* Zn$_2$Sn$_2$SbP$_3$ (C2): r²SCAN+rVV10 bulk modulus 68 GPa
* CaAl2P2 (P63/mmc): phonons at Γ and the response to a field (r²SCAN+rVV10) static permittivity, as AMSET was given it 13.7, polar phonon's effective energy 45 meV